Calculated properties

C11H7ClN4O (space group P-1) was studied in r²SCAN+rVV10, where its electrons per atom (filled shells, C 2p) equals 2.5, its band centre from the valence band top (filled shells, C 2p) equals -5.76 eV, its electrons per atom (filled shells, H 1s) equals 0.6, its band centre from the valence band top (filled shells, H 1s) equals -6.08 eV, its electrons per atom (filled shells, O 2p) equals 4.6 and its band centre from the valence band top (filled shells, O 2p) equals -3.65 eV.

Within r²SCAN, Al2 As2 Fr2 O7 (space group Imm2) is found to have an electrons per atom (filled shells, O 2p) of 5.1 and a band centre from the valence band top (filled shells, O 2p) of -2.85 eV.

La2 Mg1 O12 Sr2 Ti3 (space group P21/c) was studied in r²SCAN, where its electrons per atom (filled shells, O 2p) equals 5.0 and its band centre from the valence band top (filled shells, O 2p) equals -2.15 eV.

MgHfPt2 (space group P4/mmm) was studied in r²SCAN, where its electrons per atom (filled shells, Hf 5d) equals 3.0, its band centre from the Fermi level (filled shells, Hf 5d) equals -3.81 eV, its electrons per atom (filled shells, Pt 5d) equals 9.1 and its band centre from the Fermi level (filled shells, Pt 5d) equals -3.90 eV.